1. RuIr2NiAl4 (P4mm), Cu substituting for Ir (14-fold site), 1 in 8: MS-PBEl (remark: doubtful: it includes the strain energy of another functional's geometry) substitution energy 1.66 eV
2. orthorhombic Pb5Sn2Se7 (lead tin selenide) (Immm), neutral Sn antisite on the Se site (SnSe) (site 4 of 4), 28-atom cell: DFT (r2SCAN) mean outward shift of the defect site's first shell of neighbours 0.011 Å, largest shift of a host atom 0.108 Å
3. InGa3Al2AsSb5 (P1): MACE-MPA-0 (machine-learned potential) formation energy -0.18 eV/atom
4. tetragonal intermetallic Ni2CuIn (I4/mmm), (100)-oriented surface, 7.7 Å film: DFT (PBEsol) density of states within about 0.2 eV of the Fermi level 0.600 states/eV per atom
5. orthorhombic intermetallic La2Pd4ZnAl3 (C222), neutral Zn antisite on the Al site (ZnAl) (4-fold site), 30-atom cell, from the pure elements: hybrid DFT (HSE06) (remark: doubtful: it includes the strain energy of another functional's geometry) formation energy 0.53 eV
6. tetragonal intermetallic LaNiGa3 (I4mm): BEEF-vdW density of states within about 0.4 eV of the Fermi level 0.525 states/eV per atom
7. W2Mo2Co (Cm), (010) surface, 4.7 Å film: DFT (r2SCAN) work function 3.79 eV
8. bismuthinite (Bi2S3) (Pnma): HSE06+D3 theoretical band gap 2.12 eV; vs experiment: band gap 1.3 eV (298 K)
9. Co2Ni2Cu, (10-10) film, about 8 Å thick (on the ordered crystal's own axes), with Pt for the outermost Ni: DFT (PBEsol) net magnetic moment 0.90 μB/atom
10. trigonal Zr3Ta2AlC2 (zirconium tantalum aluminum carbide) (P3m1): rev-vdW-DF2 density of states within about 0.4 eV of the Fermi level 0.638 states/eV per atom
11. monoclinic Pd3AsSe (C2/m), (001)-oriented surface, 6.4 Å film: hybrid DFT (HSE06) theoretical band gap 0.00 eV
12. cubic intermetallic TiPtCuAl (F-43m), neutral H interstitial defect (H_i), 32-atom cell: DFT (r2SCAN) largest shift of a host atom 0.252 Å
13. monoclinic KAuC2 (potassium gold carbide) (C2/m): hybrid DFT (HSE06) theoretical band gap 2.90 eV
14. monoclinic intermetallic Ca6IrAg5 (C2/m), substitutional Pt on the Ag site (PtAg) (next to 8 Ca), 1 in 15: r2SCAN+SOC (remark: doubtful: it includes the strain energy of another functional's geometry) substitution energy -1.27 eV
15. orthorhombic LaNiGe2 (lanthanum nickel germanide) (Pnma): vdW-DF2 (remark: doubtful: it includes the strain energy of another functional's geometry) formation energy -0.54 eV/atom
16. trigonal La3BiS2 (lanthanum bismuth sulfide) (P-3m1), (11-20)-oriented surface, 8.6 Å film: LDA (VWN) density of states within about 0.2 eV of the Fermi level 0.675 states/eV per atom
17. monoclinic TiCl3 (titanium chloride) (C2/c): rVV10 theoretical band gap 0.00 eV
18. tetragonal HfCoSi (hafnium cobalt silicide) (P4/nmm), neutral Hf vacancy (VHf), 24-atom cell: DFT (PBEsol) density of states within about 0.4 eV of the Fermi level 0.672 states/eV per atom
19. tetragonal LaMnGe (lanthanum manganese germanide) (P4/nmm), neutral Mn vacancy (VMn), 24-atom cell: DFT (PBEsol) density of states within about 0.4 eV of the Fermi level 0.940 states/eV per atom, spin polarisation near the Fermi level -28.02 %, net spin moment of the cell 12.99 μB, largest spin moment on one atom 2.367 μB
20. cubic intermetallic ZrRhCuIn (F-43m), (110)-oriented surface, 11.3 Å film: r2SCAN+D3(BJ) density of states within about 0.2 eV of the Fermi level 0.610 states/eV per atom
21. monoclinic intermetallic BaNiGa2 (P21/m): HISS theoretical band gap 0.00 eV
22. BaSe3 (P21212): DFT (r2SCAN) lattice constant a 8.733 Å, lattice constant b 10.55 Å, lattice constant c 5.374 Å
23. Sn6AsTe3S2 (C2/m), Bi substituting for Sn (site 1 of 2), 1 in 18: DFT (PBEsol) substitution energy 0.15 eV
24. tetragonal intermetallic La3TiPd12 (P4/mmm): r2SCAN+D3(BJ)-ATM+SOC density of states within about 0.4 eV of the Fermi level 0.272 states/eV per atom